otherwise clean Si$_{0.5}$Ge$_{0.5}$(001)-2×1 with its in-plane lattice constant fixed to that of Si (strain −2.0%), reaction AsH* → As* + H* (decomposition of an adsorbed fragment; the group's H moves to a surface Si atom that is two bonds from its site) bridging the two atoms of one dimer (Si and Si), 2.36 nm² simulation cell by transition-state theory on r2SCAN+rVV10 (remark: this method missed its lab check on barriers; one random arrangement of the alloy) → log10 of the rate constant of crossing the barrier in s⁻¹ (400 °C) 8.8, log10 of the rate constant of crossing the barrier in s⁻¹ (600 °C) 9.7, log10 of the rate constant of crossing the barrier in s⁻¹ (800 °C) 10.3, log10 of the rate constant of crossing the barrier in s⁻¹ (1000 °C) 10.7
OH-terminated amorphous SiO$_2$ (4.1 OH nm⁻²), reaction O-H* + O-Sn(OH)3* → (O)2Sn(OH)2* + H2O (condensation; following O-H* + SnCl4 → O-SnCl3* + HCl and then O-SnCl3* + H2O → O-SnCl2(OH)* + HCl and then O-SnCl2(OH)* + H2O → O-SnCl(OH)2* + HCl and then O-SnCl(OH)2* + H2O → O-Sn(OH)3* + HCl; the grafted Sn is bonded to one O and one OH of the surface), computational cell spanning 1.45 nm^2 by transition-state theory on rev-vdW-DF2//r2SCAN+rVV10 (remark: not checked against measurements; one patch of a glass that a learned potential made; the products lie above the transition state) → log10 of the rate constant of crossing the barrier in s⁻¹ (100 °C) 10.1, log10 of the rate constant of crossing the barrier in s⁻¹ (200 °C) 10.6, log10 of the rate constant of crossing the barrier in s⁻¹ (300 °C) 10.9, log10 of the rate constant of crossing the barrier in s⁻¹ (400 °C) 11.1
GaN(0001), 3/4 OH- and 1/4 H$_2$O-terminated at the surface Ga atoms, reaction O-H* + SiH3(NiPr2) → O-SiH3* + HNiPr2 (first ligand exchange), 1.05 nm² simulation cell by transition-state theory on ωB97M-V//r2SCAN+rVV10 (remark: r2SCAN+rVV10 missed its lab check on barriers; other bonds change too; the polar slab has an unscreened field) → log10 of the rate constant of crossing the barrier in s⁻¹ (from an intermediate, 100 °C) 8.5, log10 of the rate constant of crossing the barrier in s⁻¹ (from an intermediate, 200 °C) 9.3, log10 of the rate constant of crossing the barrier in s⁻¹ (from an intermediate, 300 °C) 9.9, log10 of the rate constant of crossing the barrier in s⁻¹ (from an intermediate, 400 °C) 10.3
hydroxylated alpha-Al$_2$O$_3$ (0001) surface with 15.3 bridging OH groups per square nanometre, reaction O-AlBr2* + H2O → O-AlBr(OH)* + HBr (co-reactant's ligand exchange; following O-H* + AlBr3 → O-AlBr2* + HBr; the grafted Al is bonded to one O and two OH of the surface), 1.37 nm² simulation cell by transition-state theory on HSE06-D3(BJ)//r2SCAN+rVV10 (remark: r2SCAN+rVV10 missed its lab check on barriers; a lower path may exist; the products lie above the transition state; the saddle may be that of another motion) → log10 of the rate constant of crossing the barrier in s⁻¹ (from the adsorbed state, 300 °C) 8.6, log10 of the rate constant of crossing the barrier in s⁻¹ (from the adsorbed state, 400 °C) 9.4
clean AlAs(001)-c(4×4)β, reaction PH2C(CH3)3(g) → PHC(CH3)3* + H* (dissociative adsorption) at the two atoms of one dimer (bare As and bare As), block-centre dimer, cell 1.28 nm² by transition-state theory on HSE06-D3(BJ)//r2SCAN+rVV10 (remark: r2SCAN+rVV10 missed its lab check on barriers) → log10 of the rate constant of crossing the barrier in s⁻¹ (from the adsorbed state, 400 °C) -0.9, log10 of the rate constant of crossing the barrier in s⁻¹ (from the adsorbed state, 550 °C) 1.7, log10 of the rate constant of crossing the barrier in s⁻¹ (from the adsorbed state, 700 °C) 3.4
amorphous Ta2O5 with 4.7 OH per nm², reaction O-H* + O-AlMeCl* → (O)2AlCl* + CH4 (later ligand exchange; following O-H* + AlMe2Cl → O-AlMeCl* + CH4; the grafted Al is bonded to one O and two OH of the surface), 1.27 nm² cell by transition-state theory on ωB97M-V//r2SCAN+rVV10 (remark: r2SCAN+rVV10 missed its lab check on barriers; one patch of a glass that a learned potential made) → log10 of the rate constant of crossing the barrier in s⁻¹ (100 °C) 0.7, log10 of the rate constant of crossing the barrier in s⁻¹ (200 °C) 3.1, log10 of the rate constant of crossing the barrier in s⁻¹ (300 °C) 4.6, log10 of the rate constant of crossing the barrier in s⁻¹ (400 °C) 5.7
clean Ge(001)-(2×1) apart from the reaction site, reaction CH2* → CH* + H* (decomposition of an adsorbed fragment; the group's H moves to a surface Ge atom that is two bonds from its site) bridging the two atoms of one dimer (Ge and Ge), 2.56 nm² simulation cell by transition-state theory on RPBE//r2SCAN+rVV10 (remark: r2SCAN+rVV10 missed its lab check on barriers; other bonds change too; the surface rearranged as it relaxed) → log10 of the rate constant of crossing the barrier in s⁻¹ (from the start of the path, 300 °C) -7.4, log10 of the rate constant of crossing the barrier in s⁻¹ (from the start of the path, 400 °C) -4.3, log10 of the rate constant of crossing the barrier in s⁻¹ (from the start of the path, 500 °C) -2.0
amorphous InGaZnO$_4$ surface with an OH density of 6.9 nm⁻², reaction O-SnBr3* + H2O → O-SnBr2(OH)* + HBr (co-reactant's ligand exchange; following O-H* + SnBr4 → O-SnBr3* + HBr; the grafted Sn is bonded to three O of the surface), 1.16 nm² simulation cell by transition-state theory on rev-vdW-DF2//r2SCAN+rVV10 (remark: r2SCAN+rVV10 missed its lab check on barriers; a lower path may exist; one patch of a glass that a learned potential made; other bonds change too; the barrier may be largely the molecule's release from another site; the products lie above the transition state; the saddle may be that of another motion) → log10 of the rate constant of crossing the barrier in s⁻¹ (from the adsorbed state, 400 °C) 3.7
bare wz-ZnO(10$\bar{1}$0) slab, etch step Cl2(g) → Cl (on 1 O and 1 Zn) + Cl (on 2 Zn), with the surface's Zn-O formed, and Zn-O parted (Cl2 breaking its Cl-Cl bond), lateral cell size: 1.34 nm² by transition-state theory on rev-vdW-DF2//r2SCAN+rVV10 (remark: not checked against measurements; a lower path may exist) → log10 of the rate constant of crossing the barrier in s⁻¹ (from the adsorbed state, 25 °C) 9.2, log10 of the rate constant of crossing the barrier in s⁻¹ (from the adsorbed state, 250 °C) 10.9, log10 of the rate constant of crossing the barrier in s⁻¹ (from the adsorbed state, 600 °C) 11.8
otherwise hydrogen-terminated diamond(110), reaction B(CH3)3(g) → B(CH3)2* + CH3* (dissociative adsorption) at two bonded surface atoms (bare C and bare C), 1.07 nm² simulation cell by transition-state theory on ωB97M-V//r2SCAN+rVV10 (remark: r2SCAN+rVV10 missed its lab check on barriers; a higher saddle may lie on the way) → log10 of the rate constant of crossing the barrier in s⁻¹ (from the adsorbed state, 700 °C) 6.4, log10 of the rate constant of crossing the barrier in s⁻¹ (from the adsorbed state, 900 °C) 7.4, log10 of the rate constant of crossing the barrier in s⁻¹ (from the adsorbed state, 1100 °C) 8.1
Si(100)-(2×1), with one F on each dimer atom, etch step (*Si)2(*SiF)SiF → the surface without it + SiF2(g) (SiF2 leaving, with its neighbour's F; biaxially strained by +2%), 1.23 nm² cell by transition-state theory on rev-vdW-DF2//r2SCAN+rVV10 (remark: r2SCAN+rVV10 missed its lab check on barriers; for the first to leave a perfect terrace; the products lie above the transition state) → log10 of the rate constant of crossing the barrier in s⁻¹ (25 °C) -55.7, log10 of the rate constant of crossing the barrier in s⁻¹ (250 °C) -24.9, log10 of the rate constant of crossing the barrier in s⁻¹ (600 °C) -8.5
clean Ge(001)-(2×1) apart from the reaction site, reaction CH3* + H* → CH4(g) (recombinative desorption) at facing atoms of two dimer rows (Ge-CH3 and Sn-H), 2.56 nm² simulation cell by transition-state theory on rev-vdW-DF2//r2SCAN+rVV10 (remark: r2SCAN+rVV10 missed its lab check on barriers) → log10 of the rate constant of crossing the barrier in s⁻¹ (300 °C) -0.7, log10 of the rate constant of crossing the barrier in s⁻¹ (400 °C) 1.3, log10 of the rate constant of crossing the barrier in s⁻¹ (500 °C) 2.8